{"formula": "amorphous Cu50Zr50 with one Cu atom replaced by Mo", "case": "mean over sites", "xc": "RPBE on r2SCAN geometries", "remark": "not checked against measurements; a learned potential made the glass; some hops end in hardly any well; only 2 sites gave a value; sites were chosen for an easy hop of the host's atom", "activation barrier for a jump into an adjacent vacant Cu site [eV]": 0.88}